Relaxed structures from a DFT study of a free-standing (110) film of 8 cation layers cut from cubic (fluorite, Fm-3m) CeO2; at +2% biaxial strain, bare

They can include metastable forms, forms that only their symmetry keeps from distorting, and reference structures, such as a clean host or a free molecule. Many lattices were held, and may come from another functional. Learned potentials proposed many of the starting structures, and made any amorphous part.

A bulk crystal (CeO2), relaxed in r2SCAN+rVV10 with the lattice of the film's plane held:
{"group": "Immm", "cell": {"a": 3.767, "b": 3.914, "c": 5.535}, "sites": [["Ce", "2a", 0, 0, 0], ["O", "4j", 0, 0.5, 0.2494]]}

A film (16 Ce and 32 O atoms), relaxed in r2SCAN+rVV10:
48
Lattice="5.5354 0 0 0 7.8282 0 0 0 27.1" pbc="T T F"
O 1.292 1.955 7
O 4.239 1.952 7
O 1.292 5.865 7
O 4.238 5.87 7
Ce 5.533 3.909 7.137
Ce 5.531 7.823 7.137
Ce 2.765 1.953 8.728
Ce 2.765 5.867 8.728
O 1.377 3.91 8.839
O 4.151 3.911 8.837
O 1.376 7.824 8.837
O 4.151 7.824 8.839
O 1.376 1.954 10.72
O 4.157 1.955 10.719
O 1.376 5.869 10.719
O 4.157 5.868 10.72
Ce 5.533 3.912 10.775
Ce 5.533 7.826 10.775
O 4.147 0 12.612
Ce 2.766 1.956 12.574
O 1.385 3.914 12.612
O 4.147 3.912 12.612
Ce 2.766 5.87 12.574
O 1.385 7.826 12.612
Ce 5.534 0 14.527
O 1.38 1.957 14.487
O 4.153 1.957 14.489
Ce 5.534 3.914 14.527
O 1.38 5.871 14.49
O 4.153 5.871 14.487
Ce 2.766 1.957 16.325
Ce 2.768 5.872 16.325
O 1.391 0.003 16.38
O 1.391 3.912 16.38
O 4.145 3.917 16.38
O 4.145 7.827 16.38
O 1.387 1.959 18.266
O 4.148 1.958 18.258
O 1.386 5.873 18.258
O 4.146 5.873 18.265
Ce 0 0.001 18.373
Ce 0 3.915 18.373
Ce 2.772 1.96 19.963
Ce 2.764 5.874 19.963
O 4.063 0.009 20.1
O 1.475 3.924 20.1
O 4.064 3.908 20.1
O 1.475 7.823 20.1
